compound, case, functional, remark, result
Ti on Si's site with added H near the interface of nitrided SiO2 on the polar faces of 4H-SiC, "3.1 Å into 4H-SiC from interface 1, Si face (0001) of 4H-SiC against nitrided SiO2", DFT-HSE06, one site in one model; its depth differs with its charge, "total spin magnetisation in charge state 0 1 μB; Hirshfeld spin population of the most spin-polarized atom, C, charge state 0 0.61 μB"
Ga_As centre near the interface of HfO2-capped GaAs(110), "distance into GaAs from interface 1 of 3.1 Å, interface 1 being the upper (110) face of GaAs against HfO2, neighbours 4 Ga", DFT-HSE06, one site in one model, "total spin magnetisation in charge state -1 1 μB; shortest bond length of the Ga atom, to Ga, charge state -1 2.403 Å; q_IAO(Ga), charge state -1 -0.28 e; Hirshfeld spin population of the most spin-polarized atom, Ga, charge state -1 0.24 μB"
vacant O site near the interface of amorphous Al2O3 on bixbyite-phase In2O3(001), "z = 0.0 Å into a-Al2O3 (z = 0 at interface 2), bonding neighbors: 2 Al, 2 In", DFT-HSE06, one site in one model, "total spin magnetisation in charge state +1 1 μB; min. Al-In distance across vacancy (charge state +1) 3.57 Å; Hirshfeld spin population of the most spin-polarized atom, In, charge state +1 0.41 μB"
a Si vacancy near the interface of SiO2 on Si(001) (model 3), "0.5 Å into the Si from interface 1, at a site bonded to 4 Si", DFT-HSE06, one site in one model; its rebonding leaves an atom further out short of a bond, total spin magnetisation in charge state -2 0.00 μB; smallest Si-Si interatomic distance across the vacant site (charge state -2) 2.29 Å
one Se atom on free-standing graphene with a divacancy whose 4 rim atoms each carry one H, at the penetration transition state, r²SCAN+rVV10, -, total magnetic moment μ_tot (spin contribution) 0.00 μB
Si on Hf's site near the interface of HfO2 on Si(001), "2.9 Å inside the a-HfO2 layer, measured from interface 2 at the lower Si (001) face, site with 6 O neighbours", DFT-HSE06, one site in one model, "total spin magnetisation in charge state 0 0.00 μB; Si–O bond length, the shortest bond of the Si atom, in charge state 0 1.603 Å; q_IAO(Si), charge state 0 1.74 e"
substrate-free 1L h-BN with one adsorbed Ge atom, -, DFT-HSE06, "such sites, shapes and spins missed their lab check", N_↑ − N_↓ (q = 0) 2 μB; nearest-neighbor Ge–N distance in charge state 0 2.40 Å; Bader net charge on germanium in charge state 0 0.02 e; N_↑ − N_↓ (q = -1) 3 μB
(V_S + 2H) defect near the interface of amorphous HfO2 with a WS2 monolayer, 1.5 Å from interface 1 in monolayer WS2, HSE06+D3(BJ), one site in one model, "total spin magnetisation in charge state -1 1 μB; Hirshfeld spin population of the most spin-polarized atom, W, charge state -1 0.42 μB"
vacant O site near the interface between SiO2 and relaxed Si0.25Ge0.75(001), "2-coordinated site (all Si) in amorphous SiO2, 3.1 Å away from interface 1", DFT-HSE06, one site in one model, total spin magnetisation in charge state +2 0.00 μB; smallest Si-Si interatomic distance across the vacant site (charge state +2) 4.80 Å
O-vacancy center (2 adjacent O exchanged for 2 N) near the interface in model 2 of the all-amorphous SiO2-on-InGaZnO4 heterostructure, "depth in a-InGaZnO4 = 1.3 Å, relative to interface 2", DFT-HSE06, one site in one model; the defect moves or rebonds away from this site, "total spin magnetisation in charge state +5 1 μB; Hirshfeld spin population of the most spin-polarized atom, N, charge state +5 0.55 μB"
HfO2/Ge(001) interface with a nearby oxygen vacancy, "1.1 Å into the amorphous HfO2 from interface 2, the lower (001) face of Ge against HfO2, at a site bonded to 1 Ge + 1 Hf", DFT-HSE06, one site in one model, "total spin magnetisation in charge state -1 1 μB; min. Ge-Hf distance across vacancy (charge state -1) 3.26 Å; Hirshfeld spin population of the most spin-polarized atom, Ge, charge state -1 0.47 μB"
a Si dangling bond (backed by two O and one Si) with added CH3 near the interface of SiO2 on Si0.75Ge0.25(110) strained to Si, 1.4 Å into the amorphous SiO2 from interface 1, DFT-HSE06, one site in one model, total spin magnetisation in charge state 0 0.00 μB
interstitial O near the interface of Si4O5N2 on Si(001), "0.6 Å into the Si from interface 1, bonded to 2 Si at charge 0", DFT-HSE06, one site in one model, "total spin magnetisation in charge state 0 0.00 μB; O–Si bond length, the shortest bond of the O atom, in charge state 0 1.629 Å; q_IAO(O), charge state 0 -0.90 e"
(V_N + F) near the interface of polar-oriented GaN with overlying SiO2, "Ga-face GaN(0001)/SiO2, interface no. 1, 3.9 Å on the GaN side", DFT-HSE06, one site in one model, "total spin magnetisation in charge state +2 0.00 μB; F–Ga bond length, the shortest bond of the F atom, in charge state +2 2.150 Å; q_IAO(F), charge state +2 -0.45 e"
N on O's site near the interface of Al2O3 on Al0.25Ga0.75N(0001), "1.1 Å into the amorphous Al2O3 from interface 2, the N face, (000-1), of Al0.25Ga0.75N against Al2O3, at a site bonded to 3 Al", DFT-HSE06, one site in one model, "total spin magnetisation in charge state +1 0.00 μB; shortest bond length of the N atom, to N, charge state +1 1.594 Å; q_IAO(N), charge state +1 -0.73 e"
regular As-As bond with added H and F near the interface of Al2O3 on As-terminated In0.5Ga0.5As(001), "1.2 Å deep in In0.5Ga0.5As, interface 1, top As-terminated In0.5Ga0.5As(001)/Al2O3 interface", DFT-HSE06, one site in one model, "total spin magnetisation in charge state +1 1 μB; Hirshfeld spin population of the most spin-polarized atom, As, charge state +1 0.55 μB"
a Si vacancy near the interface of HfSiO4 on Si(001), "4.6 Å into the Si from interface 1, the upper (001) face of Si against HfSiO4, at a site bonded to 4 Si", DFT-HSE06, one site in one model, total spin magnetisation in charge state 0 0.00 μB; smallest Si-Si interatomic distance across the vacant site (charge state 0) 2.69 Å
one C atom on free-standing monolayer h-BN with a Stone–Wales defect, as landed from below on the face-asymmetric relaxed defect (upper side defined), r²SCAN+rVV10, bonds of the sheet break open; the atom heals the defect, total magnetic moment μ_tot (spin contribution) 2 μB
regular O atom (as a self-trapping site) near the interface of SiO2 on Si3N4, "2-coordinated site (all Si) in amorphous SiO2, 2.5 Å away from interface 1", DFT-HSE06, one site in one model, total spin magnetisation in charge state 0 0.00 μB
an O vacancy near the interface of amorphous ZrO2 on amorphous Al2O3, "1.9 Å into the amorphous Al2O3 from interface 1, at a site bonded to 3 Al", DFT-HSE06, one site in one model, total spin magnetisation in charge state +2 0.00 μB; smallest Al-Al interatomic distance across the vacant site (charge state +2) 3.27 Å
near-interface V_As in a pseudomorphic Al0.25Ga0.75As/GaAs(001) heterostructure, "0.7 Å into the GaAs from interface 1, site bonded to 4 Ga", DFT-HSE06, one site in one model; the defect moves or rebonds away from this site, total spin magnetisation in charge state -3 0.00 μB; smallest Ga-Ga interatomic distance across the vacant site (charge state -3) 2.41 Å
near-interface Sn_In plus F in an a-HfO2/a-In2O3 stack, "depth in a-In2O3 = 3.0 Å, relative to interface 1", DFT-HSE06, one site in one model, "total spin magnetisation in charge state +1 1 μB; Hirshfeld spin population of the most spin-polarized atom, O, charge state +1 0.58 μB"
an N vacancy with added H near the interface of Si3N4 on Si(001), 0.3 Å into the amorphous Si3N4 from interface 1, DFT-HSE06, one site in one model; the defect moves or rebonds away from this site, "total spin magnetisation in charge state +1 1 μB; H–Si bond length, the shortest bond of the H atom, in charge state +1 1.462 Å; q_IAO(H), charge state +1 -0.12 e; Hirshfeld spin population of the most spin-polarized atom, Si, charge state +1 0.44 μB"
an O vacancy near the interface of Al2O3 on Si(001), "2.3 Å into the amorphous Al2O3 from interface 2, the lower (001) face of Si against Al2O3, at a site bonded to 3 Al", DFT-HSE06, one site in one model, total spin magnetisation in charge state +2 0.00 μB; smallest Al-Al interatomic distance across the vacant site (charge state +2) 3.35 Å